Simulation summary

Ca2Pt4P3 (calcium platinum phosphide) (No. 119) by r²SCAN => interband ε2 (0.5 eV) 28, interband ε2 (0.75 eV) 19, interband ε2 (1 eV) 18, interband ε2 (1.25 eV) 26, interband ε2 (1.5 eV) 23, interband ε2 (2 eV) 13
Ti6IrN (P-1) by r²SCAN => interband ε2 (0.5 eV) 57, interband ε2 (0.75 eV) 37, interband ε2 (1 eV) 35, interband ε2 (1.25 eV) 34, interband ε2 (1.5 eV) 31, interband ε2 (2 eV) 26
HfCu6Al6 intermetallic (No. 71) by r²SCAN => interband ε2 (0.5 eV) 70, interband ε2 (0.75 eV) 40, interband ε2 (1 eV) 30, interband ε2 (1.25 eV) 27, interband ε2 (1.5 eV) 27, interband ε2 (2 eV) 21
La8Ag2Al intermetallic (No. 12) by r²SCAN => interband ε2 (0.5 eV) 92, interband ε2 (0.75 eV) 68, interband ε2 (1 eV) 49, interband ε2 (1.25 eV) 40, interband ε2 (1.5 eV) 31, interband ε2 (2 eV) 21
Y2Si3 (Cmcm) by r²SCAN => interband ε2 (0.5 eV) 73, interband ε2 (0.75 eV) 54, interband ε2 (1 eV) 41, interband ε2 (1.25 eV) 34, interband ε2 (1.5 eV) 24, interband ε2 (2 eV) 20
ordered Hf0.5Zr0.5As (No. 186) by r²SCAN => interband ε2 (3 eV) 10, interband ε2 (5 eV) 10
La2PtCuZn4 intermetallic (No. 38) by r²SCAN => interband ε2 (3 eV) 11, interband ε2 (5 eV) 6.9
Dy2B4C (No. 71) by r²SCAN => interband ε2 (3 eV) 8.6, interband ε2 (5 eV) 6.4